Crystal  Method  Remark  n-type Schottky barrier height [eV]  p-type Schottky barrier height [eV]
hexagonal TaGe2(10-10)/orthorhombic BaTiO3(010) interface  r2SCAN+rVV10 with HSE06 band edges  this method failed a lab check: a barrier's change between two metals on one substrate  0.16  3.36